| Compound | System | Theory | Remark | Activation energy E$_{a}$ (reference: reactants adsorbed separately) [eV] |
|---|---|---|---|---|
| the reaction CH2C(O)CHC(CH2)O* + O* → CH2C(O)CHC(CH)O* + OH* on Ir(100) | - | r2SCAN+rVV10//rev-vdW-DF2 | the same calculation in rev-vdW-DF2 missed its lab check | 1.20 |
| step RhCl(CO)$_{2}$* + H* → Rh(CO)$_{2}$* + HCl* on Rh(211) with a preadsorbed H coverage of 11.2 nm⁻² | periodic surface cell of 1.07 square nanometres | rev-vdW-DF2 | this method missed its lab check on clean surfaces' barriers; the barrier may be too low, as DFT didn't follow the whole path; DFT didn't follow the whole path | 1.36 |